{"formula": "thermal ALD of W on W(110) using WBr5 and Al(CH3)3", "case": "doses: 10 Pa for 2 s then 100 Pa for 10 s, with 5 s purges", "xc": "a mean-field microkinetic model on RPBE//rev-vdW-DF2 (worse than guessing on published processes)", "remark": "this model missed its lab check; saturation is unsure, as dense layers rebuild the surface; no growth of W, with solid C favoured; that may be false, as this functional puts deposition too far uphill", "net number of W atoms deposited per unit area per cycle at 100 °C [atoms/nm²]": 0.00, "net number of W atoms deposited per unit area per cycle at 200 °C [atoms/nm²]": 0.00, "net number of W atoms deposited per unit area per cycle at 300 °C [atoms/nm²]": 0.00, "net number of W atoms deposited per unit area per cycle at 400 °C [atoms/nm²]": 0.00}
{"formula": "thermal ALD cycle W(C6H6)2 → purge → SiCl4 → purge → H2 → purge for WSi2 on Si-terminated WSi2(112) of the tetragonal phase", "case": "doses: 10 Pa for 2 s then 100 Pa for 10 s then 100 Pa for 10 s, with 5 s purges", "xc": "a mean-field microkinetic model on RPBE//rev-vdW-DF2 (worse than guessing on published processes)", "remark": "this model missed its lab check; the model has no sink for the precursor's carbon, so any that stays limits growth; some by-products' volatility is assumed; no growth of WSi2; that may be false, as this functional puts deposition too far uphill", "net number of W atoms deposited per unit area per cycle at 400 °C [atoms/nm²]": 0.0065}